Computed values

ωB97M-V/SMD//B3LYP-D4 gives the reaction SiH2(SiH3)-SiH3 + HF (Si-Si cleavage, aqueous, Si cluster model) (no further explicit waters, etchant at 1 mol/L, direct path with no adduct) (remark: this method missed its lab check) an electronic part (gas phase) of the Gibbs activation barrier at 25 °C of 179.2 kJ/mol, a continuum solvation contribution to the Gibbs energy of activation at 25 °C of -18.9 kJ/mol, a zero-point component ΔE_ZPE of the Gibbs activation energy at 25 °C of -1.9 kJ/mol, a thermal enthalpy correction to ΔG‡ (excluding ZPE) at 25 °C of -2.0 kJ/mol and an entropy term (-TΔS) of the free energy barrier at 25 °C of 31.3 kJ/mol.
PBEsol on HSE06 geometries predicts that Zn on the Si site in α-quartz SiO2 (charge -1, spin 1/2, about C2 symmetry, nucleus: Zn with 4 O at 1.84 to 1.86 Å, part of the defect, 1.84 Å from the atom with the most spin) (remark: the isotropic part lacks core polarization) has a ⁶⁷Zn isotropic hyperfine interaction A_iso of -29.0 MHz and a Zn-67 anisotropic HFCC A_dip (A∥ = A_iso + 2A_dip) of -16.8 MHz.
r²SCAN+rVV10 gives one Co adatom on free-standing monolayer h-BN with a Stone-Wales defect (binding site reached from above the sheet) (remark: the atom heals the defect) a Bader charge of Co of 0.06 e, a μ_Co (Hirshfeld) of 2.88 μB, a net spin moment of 3 μB and a nearest-neighbor Co–N distance of 2.12 angstrom.
r²SCAN with half a core hole gives an O atom (neighbours Ga at 1.84 Å (which has 4 O), In at 2.15 Å (5 O), In at 2.18 Å (6 O)) in amorphous indium gallium oxide with an atomic In:Ga ratio of 1:1 (undefected host, quenched structure no. 3, broadening width 1 eV, energies corrected to reproduce the experimental peak in ZnO) (remark: not checked against measurements; a learned potential made the glass) a peak absorption cross section at the oxygen K edge (1st peak out of 3) of 0.89 Mb, an O K-edge XAS peak cross-section (peak 2 of 3) of 0.92 Mb and an O K-edge XANES peak cross-section (peak 3 of 3) of 0.95 Mb.